1. chlorine-terminated Si(111) surface, reaction SiH4(g) + Cl* → H* + SiH3Cl(g) (exchange with a surface group; the two bonds swap partners) at a surface Si atom, lateral cell area of 1.15 nm²: HSE06-D3(BJ)//r²SCAN+rVV10 with a ωB97M-V cluster correction (remark: not checked against measurements) E$_{ads}$ before reaction (negative = bound) -0.16 eV, energy change on going from the separated reactants to the separated products -0.01 eV, energy of the adsorbed products relative to the separated reactants, before desorption -0.29 eV, energy required to desorb the gaseous product 0.28 eV
2. H-Ge(100) surface (2×1, 1 H on each dimer atom), etch step (*Ge)2(*GeH)GeH + HCl(g) → (*Ge)(*GeH)GeHCl + *GeH (HCl breaking the Ge-Ge back bond), 1.28 nm² slab model: rev-vdW-DF2//r²SCAN+rVV10 (remark: not checked against measurements) adsorption energy E$_{ads}$ before reaction (negative = exothermic) -0.20 eV, energy change on forming the product from the separated reactants 0.16 eV
3. hydrogen-covered silicon (001) 2×1 surface, reaction SiHCl3(g) + H* → SiHCl2* + HCl(g) (exchange with a surface group; the two bonds swap partners) at a surface Ge atom next to Ge, lateral cell area of 2.36 nm²: ωB97M-V//r²SCAN+rVV10 (remark: not checked against measurements) E$_{ads}$ before reaction (negative = bound) -0.39 eV, energy change on going from the separated reactants to the separated products 0.41 eV, energy of the adsorbed products relative to the separated reactants, before desorption 0.21 eV, energy required to desorb the gaseous product 0.19 eV
4. α-cristobalite SiO$_2$(101) surface with a single-silanol density of 4.9 nm⁻², reaction O-Hf(NEtMe)3* + H → O-Hf(NEtMe)2(NMeCHMe)* + H2 (hydrogen abstraction by a radical; following O-H* + Hf(NEtMe)4 → O-Hf(NEtMe)3* + HNEtMe; the grafted Hf is bonded to one O and one OH of the surface), lateral cell area of 1.63 nm²: r²SCAN+rVV10 (remark: not checked against measurements) E$_{ads}$ before reaction (negative = bound) -0.10 eV, energy change on going from the separated reactants to the separated products -0.62 eV, reaction energy at the most stable site found, from separated reactants to separated products -0.75 eV, energy of the adsorbed products relative to the separated reactants, before desorption -0.67 eV, energy required to desorb the gaseous product 0.05 eV
5. 4H-SiC(000$\bar{1}$) with all other sites capped by H, reaction C2H4(g) → C2H4* (addition to dangling bonds; one C atom bonds to the bare site) at a bare C atom, C-H at a neighbouring site, 0.98 nm² periodic surface cell: RPBE//r²SCAN+rVV10 (remark: not checked against measurements) E$_{ads}$ before reaction (negative = bound) 0.15 eV, E(product) − E(separated reactants) -0.11 eV
6. hydroxylated (001) surface of monoclinic HfO$_2$, bearing 7.6 bridging OH groups per square nanometre, reaction O-H* + TaCl5 → O-TaCl4* + HCl (first ligand exchange), lateral cell area of 1.06 nm²: HSE06-D3(BJ)//r²SCAN+rVV10 (remark: not checked against measurements) E$_{ads}$ before reaction (negative = bound) -2.58 eV, reaction energy at the most stable site found, from separated reactants to separated products -2.25 eV